DFT results

Q: What does hybrid DFT (HSE06) give for a vacancy of O in wurtzite ZnO (P63mc) (charge +1, spin 1/2, about C3v symmetry, nucleus: Zn with 3 O at 1.93 to 1.94 Å, with the most spin, mean of 3 alike) (remark: this charge is never the stable one; the isotropic part lacks core polarization)?
A: The principal component of A(⁶⁷Zn) with the smallest absolute value is 63.0 MHz, the intermediate-magnitude principal value of the ⁶⁷Zn hyperfine tensor is 63.1 MHz and the ⁶⁷Zn A-tensor principal value (largest by magnitude) is 79.9 MHz.

Task: estimate the hybrid DFT (HSE06) result for a Si(Ga)-V(In) pair in monoclinic indium gallium zinc oxide (InGaZnO4) (P2/m, no. 10) (Ga and Zn ordered in rows, charge -1, spin 1/2, on the In site with 6 O at a mean 2.19 Å, about C1 symmetry, nucleus: Zn with 5 O at 1.96 to 2.18 Å, 2.02 Å from the atom with the most spin) (remark: the isotropic part lacks core polarization).
Answer: principal component of A(⁶⁷Zn) with the smallest absolute value -15.8 MHz, intermediate-magnitude principal value of the ⁶⁷Zn hyperfine tensor -21.6 MHz and ⁶⁷Zn A-tensor principal value (largest by magnitude) -22.1 MHz